orthorhombic Ni5Pt (space group Cmmm) / PBEsol+DMFT / largest lasting moment of a d shell in the paramagnet: 0.340 μB / largest instantaneous moment of a d shell: 1.051 μB / mass enhancement of the quasiparticles: 2.147
tetragonal VSb2 (vanadium diantimonide) (space group I4/mcm), at the lattice parameters of FeSb2 / PBEsol+DMFT / largest lasting moment of a d shell in the paramagnet: 0.551 μB / largest instantaneous moment of a d shell: 1.982 μB / mass enhancement of the quasiparticles: 1.449
CaMnF6 (space group R-3), -3% uniaxial strain along [0001] / PBEsol+DMFT / largest lasting moment of a d shell in the paramagnet: 2.943 μB / largest instantaneous moment of a d shell: 3.091 μB
cubic HfNiPtZn (space group F-43m), +1% biaxial strain parallel to (111) / PBEsol+DMFT / largest lasting moment of a d shell in the paramagnet: 0.100 μB / largest instantaneous moment of a d shell: 0.998 μB / mass enhancement of the quasiparticles: 1.190
LaPtNiZn (space group R3m) / PBEsol+DMFT / largest lasting moment of a d shell in the paramagnet: 0.061 μB / largest instantaneous moment of a d shell: 0.961 μB / mass enhancement of the quasiparticles: 1.171
orthorhombic Sc2Te4Ti (space group Cmmm), at the lattice parameters of Sc2HfTe4 / PBEsol+DMFT / largest lasting moment of a d shell in the paramagnet: 1.115 μB / largest instantaneous moment of a d shell: 1.806 μB / mass enhancement of the quasiparticles: 2.079
Co4Al5Si3 (space group P-43m) / PBEsol+DMFT / largest lasting moment of a d shell in the paramagnet: 0.117 μB / largest instantaneous moment of a d shell: 1.289 μB / mass enhancement of the quasiparticles: 1.213
Rh3Ir (space group Pm-3m), -3% uniaxial strain along [001] / PBEsol+DMFT / largest lasting moment of a d shell in the paramagnet: 0.123 μB / largest instantaneous moment of a d shell: 1.307 μB / mass enhancement of the quasiparticles: 1.149
Rh2Ni3 (space group Immm), -1% biaxial strain in the (100) plane / PBEsol+DMFT / largest lasting moment of a d shell in the paramagnet: 0.245 μB / largest instantaneous moment of a d shell: 1.262 μB / mass enhancement of the quasiparticles: 1.641
cubic Cr3Ge (space group Pm-3m) / PBEsol+DMFT / largest lasting moment of a d shell in the paramagnet: 0.584 μB / largest instantaneous moment of a d shell: 2.038 μB / mass enhancement of the quasiparticles: 1.593
trigonal HfNbPtS6 (space group P3m1) / PBEsol+DMFT / largest lasting moment of a d shell in the paramagnet: 0.232 μB / largest instantaneous moment of a d shell: 1.676 μB / mass enhancement of the quasiparticles: 1.169
CaFePtSi2 (space group I-4m2) / PBEsol+DMFT / largest lasting moment of a d shell in the paramagnet: 0.343 μB / largest instantaneous moment of a d shell: 1.732 μB / mass enhancement of the quasiparticles: 1.310
tetragonal Ru2Sc3Tl (space group P4/mmm) / PBEsol+DMFT / largest lasting moment of a d shell in the paramagnet: 0.063 μB / largest instantaneous moment of a d shell: 1.445 μB / mass enhancement of the quasiparticles: 1.051
monoclinic Nb5Ti (space group C2/m) / PBEsol+DMFT / largest lasting moment of a d shell in the paramagnet: 0.217 μB / largest instantaneous moment of a d shell: 1.754 μB / mass enhancement of the quasiparticles: 1.143
hexagonal GePdTa (space group P-6m2) / PBEsol+DMFT / largest lasting moment of a d shell in the paramagnet: 0.017 μB / largest instantaneous moment of a d shell: 0.799 μB / mass enhancement of the quasiparticles: 1.008
H-phase AlNTi2, -1% biaxial strain parallel to (0001) / PBEsol+DMFT / largest lasting moment of a d shell in the paramagnet: 0.099 μB / largest instantaneous moment of a d shell: 1.552 μB / mass enhancement of the quasiparticles: 1.160
hexagonal STi2 (space group P63/mmc) / PBEsol+DMFT / largest lasting moment of a d shell in the paramagnet: 0.115 μB / largest instantaneous moment of a d shell: 1.616 μB / mass enhancement of the quasiparticles: 1.201
infinite-layer SrCuO2 (space group P4/mmm), +1.6% biaxial strain in the (001) plane, other dimensions held / PBEsol+DMFT / largest lasting moment of a d shell in the paramagnet: 0.149 μB / largest instantaneous moment of a d shell: 0.733 μB / mass enhancement of the quasiparticles: 1.496
orthorhombic AlCoNiRh (space group Pmmm) / PBEsol+DMFT / largest lasting moment of a d shell in the paramagnet: 1.048 μB / largest instantaneous moment of a d shell: 1.660 μB / mass enhancement of the quasiparticles: 2.299
tetragonal CInLuTi2 (space group P4/mmm) / PBEsol+DMFT / largest lasting moment of a d shell in the paramagnet: 0.252 μB / largest instantaneous moment of a d shell: 1.606 μB / mass enhancement of the quasiparticles: 1.271
rutile chromium(IV) oxide (space group P42/mnm) / PBEsol+DMFT (remark: not the ground state) / largest lasting moment of a d shell in the paramagnet: 1.902 μB / largest instantaneous moment of a d shell: 2.347 μB
cubic AuLuNi4 (space group F-43m) / PBEsol+DMFT / largest lasting moment of a d shell in the paramagnet: 0.189 μB / largest instantaneous moment of a d shell: 1.016 μB / mass enhancement of the quasiparticles: 1.775
TiMoReS6 (space group Cm), at 1.5 GPa / PBEsol+DMFT / largest lasting moment of a d shell in the paramagnet: 0.109 μB / largest instantaneous moment of a d shell: 1.740 μB / mass enhancement of the quasiparticles: 1.112
orthorhombic HfN4TiZr2 (space group Pmmm) / PBEsol+DMFT / largest lasting moment of a d shell in the paramagnet: 0.153 μB / largest instantaneous moment of a d shell: 1.452 μB / mass enhancement of the quasiparticles: 1.108